HSE06 hybrid DFT gives the (0 1 0) surface of ordered Cd0.75Zn0.25S0.5Se0.5 (space group No. 38) (15.8 Å thick) an electron affinity (EA) of 3.65 eV.
GGA-PBEsol gives a slab model of the (11-20) surface of CrFrSe2 (thickness ≈ 8 Å, indices referred to the ordered cell, Na substituted for the outermost Fr) an electron affinity (EA) of 3.79 eV.
vdW-DF2 gives the (11-20) surface of FrScSe2 (space group No. 194) (4.0 Å thick) an electron affinity (EA) of 2.73 eV.
optB86b-vdW predicts that phosphorus incorporated on the sulfur sublattice (site 2 of 5) in a sheet of S10Sn4Zr (1/20 substitution) (remark: doubtful) has an electron affinity (EA) of 6.22 eV.
GGA-PBEsol gives the (1 1 0) surface of β-Cl3CrRb (space group No. 12) (12.0 Å thick) (remark: not the ground state) an electron affinity (EA) of 2.86 eV.
PBEsol+D3(BJ) gives the (010) surface of Cs2AgCl7 (space group I4/mmm) (11.3 Å film) an electron affinity (EA) of 6.00 eV.
N12 gives the (110) surface of K2NaCrF6 (space group Fm-3m) (11.7 Å film) an electron affinity (EA) of 2.78 eV.
GGA-PBEsol gives the (1 1 0) surface of CuO6V2 (space group No. 2) (6.4 Å thick) an electron affinity (EA) of 6.74 eV.
GGA-PBEsol predicts that the (0 1 0) surface of Cd2CuInSe4 (space group No. 8) (8.4 Å thick) has an electron affinity (EA) of 4.33 eV.
r2SCAN meta-GGA gives a neutral bismuth-site vacancy (next to 3 I, 2 S and 1 Te) in a sheet of Bi2I2STe (calculated in a cell of 36 atoms) (remark: doubtful) an electron affinity (EA) of 5.15 eV.
TASK gives the (1 0 0) surface of F6SrTe (space group No. 12) (13.4 Å thick) an electron affinity (EA) of 1.26 eV.
r2SCAN meta-GGA predicts that the (0 0 1) surface of GdO4Ru (space group No. 14) (3.6 Å thick) (remark: not the ground state) has an electron affinity (EA) of 4.28 eV.
HSE06 hybrid DFT gives the (0 1 0) surface of ordered Sn0.5Ge0.5Se0.5Te0.5 (space group No. 9) (12.6 Å thick) an electron affinity (EA) of 4.03 eV.
r2SCAN meta-GGA gives the (11-20) surface of ordered Ga0.75Al0.25P0.25Sb0.75 (space group No. 156) (10.5 Å thick) an electron affinity (EA) of 3.88 eV.
GGA-PBEsol gives the (11-20) surface of BeCd3S2Te2 (space group No. 160) (8.4 Å thick) an electron affinity (EA) of 4.01 eV.
HISS+SOC predicts that the (10-10) surface of KRhSe2 (space group No. 164) (6.6 Å thick) has an electron affinity (EA) of 3.84 eV.
mBEEF gives the (3 1 1) surface of α-Li2O (18.0 Å thick) an electron affinity (EA) of 1.52 eV.
DFT-LDA gives a 2D form of S6Sn2Te (space group No. 162) (number of layers: 2) an electron affinity (EA) of 5.12 eV.
N12-SX gives the (1 1 0) surface of ordered Hg0.5Zn0.5Se (space group No. 122) (6.3 Å thick) an electron affinity (EA) of 3.80 eV.
HSE12s gives the (11-20) surface of Cs2I3K (space group No. 164) (5.2 Å thick) an electron affinity (EA) of 1.46 eV.
GGA-PBEsol predicts that the (11-20) surface of Li6AsSb (space group P-6m2) (6.7 Å film) has an electron affinity (EA) of 3.30 eV.
GGA-PBEsol predicts that the (0 1 0) surface of CuInS2 (space group No. 62) (9.5 Å thick) has an electron affinity (EA) of 4.74 eV. In experiments on CuInS2 (chalcopyrite, I-42d), the electron affinity is 4.04 eV.
DFT-LDA predicts that the (110) surface of BaTiV2O8 (space group C2/m) (14.1 Å film) has an electron affinity (EA) of 4.35 eV.
HSE06 hybrid DFT predicts that the (1 0 0) surface of KLiS (space group No. 129) (4.3 Å thick) has an electron affinity (EA) of 0.96 eV.
DFT-LDA predicts that the (0 1 0) surface of S2TeZn3 (space group No. 44) (11.9 Å thick) has an electron affinity (EA) of 4.18 eV.
HSE06 hybrid DFT predicts that the (1 0 0) surface of ordered In0.5Ga0.5AlO3 (space group No. 15) (8.0 Å thick) has an electron affinity (EA) of 4.61 eV.
r²SCAN+D3(BJ) predicts that a sheet of Mg2Ga2S2Se3 has an electron affinity (EA) of 3.81 eV.
AM05 predicts that the (010) surface of AgZnGaTe3 (space group Cm) (4.3 Å film) has an electron affinity (EA) of 3.04 eV.
SCAN+rVV10 gives the (1 0 0) surface of Pb3SeTe2 (space group No. 129) (11.3 Å thick) an electron affinity (EA) of 4.11 eV.
MS0 gives the (100) surface of Ag2ZnSiO4 (space group I-4) (7.4 Å film) an electron affinity (EA) of 5.36 eV.
HSE06 hybrid DFT gives the (11-20) surface of La2ZnVO6 (space group R-3) (11.1 Å film) an electron affinity (EA) of 3.22 eV.
N12-SX predicts that Te substituting for S (next to 3 Zr) in a sheet of HfZr3S8 (1 in 24) has an electron affinity (EA) of 4.92 eV.